LDA predicts that Rb3TaO8 [I-42m] has a formation energy of -1.74 eV per atom. PBE predicts that Co3PtSi4 [R3] has a formation energy of -0.43 eV per atom. optB88-vdW gives InSb [P4/mmm, tetragonal] (started as P4/mmm) a formation energy of 0.09 eV per atom. As measured, InSb (cubic, F-43m) has a formation enthalpy of -30.5 kJ/mol (298 K). TPSS gives RuSi [P63/mmc, hexagonal] a formation energy of 0.09 eV per atom. As measured, RuSi (phase not stated) has a formation enthalpy of -15.9 kcal/mol, or -0.345 eV/atom (298 K). LDA predicts that Sb2P2Se3Te3 [Pm] has a formation energy of 0.02 eV per atom. PBEsol gives HfTiC2 [P3m1, trigonal] a formation energy of -0.58 eV per atom. SevenNet-l3i5 (machine-learned potential) gives rock-salt SrO a formation energy of -2.73 eV per atom. Experimentally, it has a formation enthalpy of -592 kJ/mol, or -3.07 eV/atom (298 K). PET-OMAD-S (machine-learned potential) predicts that Pd3CuSn2 [Immm] has a formation energy of -0.41 eV per atom. revPBE predicts that Ta2Au2P3Cl3 [Amm2, orthorhombic] (remark: doubtful: it includes the strain energy of another functional's geometry) has a formation energy of -0.31 eV per atom. LDA predicts that W2GeSi3 [Pm, monoclinic] (remark: doubtful: it includes the strain energy of another functional's geometry) has a formation energy of -0.32 eV per atom. PBEsol gives YVO3 [Pnma] (started as Pnma) a formation energy of -3.06 eV per atom. SevenNet-l3i5 (machine-learned potential) predicts that TiSc3O6 [P-62m, hexagonal] has a formation energy of -3.23 eV per atom.